Simulation summary

When Ni2Ge in P63/mmc (+1% biaxial strain in the (11-20) plane) is calculated with vdW-DF3-opt1, the DOS near EF (about ±0.2 eV) is 0.618 states/eV per atom.
When Hf3TaN in Pm-3m is calculated with DFT (LDA), the DOS near EF (about ±0.2 eV) is 0.541 states/eV per atom.
We ran LDA (VWN) on MnRh2Al3 in P4/mmm (+0.75% biaxial strain in the (001) plane) and found that its DOS near EF (about ±0.2 eV) is 0.413 states/eV per atom, its spin polarisation near the Fermi level is -10.52 % and its maximum site-projected spin moment is 2.139 μB.
When CuBiOTe in P4/nmm is calculated with WC, the DOS near EF (about ±0.2 eV) is 0.119 states/eV per atom.
When rhombohedral Au2CuIn2Sn in R3m is calculated with DFT-HSE06, the DOS near EF (about ±0.2 eV) is 0.309 states/eV per atom.
We ran DFT-PBEsol on WMoPtNi in Pmmm and found that its DOS near EF (about ±0.2 eV) is 0.889 states/eV per atom, its mean magnitude of the group velocity on the Fermi surface is 3.427 10⁵ m/s, its Voigt–Reuss–Hill shear modulus is 131.4 GPa, its modulus of elasticity (Hill average) is 342.8 GPa, its Drude ħω_p (rms average over x, y and z) is 5.763 eV and its ρ × λ (directional average) is 7.780 10⁻¹⁶ Ω m².
When hexagonal Zr3In in P63/mmc is calculated with rSCAN, the DOS near EF (about ±0.2 eV) is 0.901 states/eV per atom.
We ran DFT (LDA) on InAlSn2 in P4/mmm and found that its DOS near EF (about ±0.2 eV) is 0.451 states/eV per atom.
We ran DFT-HSE06 on rhombohedral LaNiAl4Ge2 in R-3m and found that its DOS near EF (about ±0.2 eV) is 0.171 states/eV per atom.
When tetragonal TiZnIn2 in P4/mmm is calculated with r²SCAN+rVV10, the DOS near EF (about ±0.2 eV) is 0.313 states/eV per atom.
When Pt2Mo-type MoNi2 in Immm (-4.5% biaxial strain in the (001) plane, other dimensions held) is calculated with DFT (LDA), the DOS near EF (about ±0.2 eV) is 0.618 states/eV per atom and the mean magnitude of the group velocity on the Fermi surface is 4.147 10⁵ m/s.
When tetragonal ordered Ti2Ge0.5Si0.5 in I422 is calculated with HSE12, the DOS near EF (about ±0.2 eV) is 0.328 states/eV per atom.
We ran DFT-HSE06 on Zr3InN in Pmmm and found that its DOS near EF (about ±0.2 eV) is 0.504 states/eV per atom.
We ran DFT (LDA) on tetragonal HfPtAgCu in I-4m2 (lattice fixed to that of HfPtPdCu) and found that its DOS near EF (about ±0.2 eV) is 0.464 states/eV per atom and its mean magnitude of the group velocity on the Fermi surface is 3.098 10⁵ m/s.
We ran DFT-r2SCAN on tetragonal CaMgIn in P4/nmm (under 2 GPa) (remark: doubtful) and found that its DOS near EF (about ±0.2 eV) is 0.360 states/eV per atom.
We ran DFT-PBEsol on cubic NbMnRuIr in F-43m (ε_biax = +1% in the (111) plane) and found that its DOS near EF (about ±0.2 eV) is 0.389 states/eV per atom, its mean magnitude of the group velocity on the Fermi surface is 4.109 10⁵ m/s, its spin polarisation near the Fermi level is 29.08 %, its maximum site-projected spin moment is 3.709 μB, its strain energy is 4.097 meV atom⁻¹ and its average of the two in-plane principal stresses (tension taken as positive) is 4.455 GPa.
We ran DFT-HSE06 on tetragonal BaPdZn2Si in I4mm ([110], [001] shear strain component = +4.5%) and found that its DOS near EF (about ±0.2 eV) is 0.379 states/eV per atom, its strain energy is 4.025 meV atom⁻¹ and its τ_shear is 1.446 GPa.
We ran vdW-DF3-opt1 on tetragonal Hf2MoPd in P4/mmm and found that its DOS near EF (about ±0.2 eV) is 0.650 states/eV per atom and its mean magnitude of the group velocity on the Fermi surface is 4.079 10⁵ m/s.
When Zr2Sn in I4/mmm (on the lattice of Ta2Sn) is calculated with DFT (LDA), the DOS near EF (about ±0.2 eV) is 0.807 states/eV per atom and the mean magnitude of the group velocity on the Fermi surface is 3.519 10⁵ m/s.
When rhombohedral Rh3In4 in R-3m is calculated with OFR2, the DOS near EF (about ±0.2 eV) is 0.509 states/eV per atom.
We ran GFN1-xTB (tight binding) on tetragonal ordered Sn0.1Ge0.9 in I-4m2 and found that its DOS near EF (about ±0.2 eV) is 0.033 states/eV per atom.
We ran AM05 on orthorhombic Y2NiZnSi2 in Pmm2 (under 10 GPa) (remark: doubtful: it relaxed to a cell whose proportions differ from the given one's by over 8%) and found that its DOS near EF (about ±0.2 eV) is 0.474 states/eV per atom.
We ran DFT-r2SCAN on Cu3AuAl4 in P4/mmm and found that its DOS near EF (about ±0.2 eV) is 0.270 states/eV per atom.
When A15 Cr3Pt (under 3 GPa) is calculated with MS-B86bl, the DOS near EF (about ±0.2 eV) is 1.427 states/eV per atom.
When cubic Ti3Ag in Pm-3n ((001) biaxial strain, ε∥ = -3%, ε⊥ = 0) is calculated with WC, the DOS near EF (about ±0.2 eV) is 1.167 states/eV per atom.
When Hf4O in Pm-3m is calculated with DFT-HSE06, the DOS near EF (about ±0.2 eV) is 0.478 states/eV per atom.
When monoclinic KRbAuBr3F in Pm is calculated with DFT-HSE06, the DOS near EF (about ±0.2 eV) is 0.387 states/eV per atom, the Voigt–Reuss–Hill shear modulus is 6.04 GPa, the modulus of elasticity (Hill average) is 15.60 GPa, the isotropic Poisson ratio (VRH) is 0.291, the aggregate compressional wave velocity VP is 2.159 km s⁻¹ and the aggregate shear-wave velocity VS is 1.172 km s⁻¹.
When orthorhombic ordered Hf0.5Ti0.5Nb4 in Cmmm (ε_biax = +3% in the (010) plane) is calculated with DFT-r2SCAN, the DOS near EF (about ±0.2 eV) is 1.423 states/eV per atom.
When tetragonal PtAgCuAl in P42/mmc is calculated with AM05+SOC, the DOS near EF (about ±0.2 eV) is 0.392 states/eV per atom.
When orthorhombic La2InGe3Al4 in Amm2 is calculated with DFT (LDA), the DOS near EF (about ±0.2 eV) is 0.428 states/eV per atom.
When tetragonal Ba2MnZn2P2O2 in I4/mmm (lattice fixed to that of Ba2MnZn2As2O2) is calculated with DFT-HSE06, the DOS near EF (about ±0.2 eV) is 0.034 states/eV per atom, the spin polarisation near the Fermi level is 51.25 % and the maximum site-projected spin moment is 4.312 μB.
We ran DFT-PBEsol on PdAl in P213 (+1% biaxial strain in the (001) plane) and found that its DOS near EF (about ±0.2 eV) is 0.267 states/eV per atom, its strain energy is 2.407 meV atom⁻¹ and its average of the two in-plane principal stresses (tension taken as positive) is 2.692 GPa.